## La4Ga6O15 [Ima2, no. 46]
r2SCAN results
largest electro-optic tensor element rij: 2.13 pm/V
maximum n³r: 16.3 pm/V
largest n³r divided by the dielectric constant along the field: 0.70 pm/V

## BaLaBS4 [P21/m, no. 11]
r2SCAN results
calculated energy band gap: 2.59 eV